Simulation summary

When Sb₀.₀₇Se₀.₉₃ glass is calculated with r2SCAN with HSE06's shift, the RI at 1550 nm is 2.645. We ran r2SCAN with HSE06's shift on Si₀.₂₂Sb₀.₄Se₀.₃₈ glass (remark: a learned potential made the glass; this method missed its lab check) and found that its RI at 1550 nm is 3.461.